Computed values

1. VMnFeCo (F4̄3m), (110) face, thickness t = 8.0 Å: r2SCAN (remark: doubtful) surface energy 2.48 J/m2
2. SrCuP (P6̄m2), (112̄0) face, thickness t = 6.1 Å: r2SCAN+SOC (remark: doubtful: it includes the strain energy of another functional's geometry) surface energy 1.02 J/m2
3. TiTaNbMo₆ (Fmm2), (010) face, thickness t = 13.3 Å: HSE06 (remark: doubtful: it includes the strain energy of another functional's geometry) surface energy 3.17 J/m2
4. Cs₂RbI₃ (Immm), (100) face, thickness t = 8.0 Å: HSE12s (remark: doubtful: it includes the strain energy of another functional's geometry) surface energy 0.16 J/m2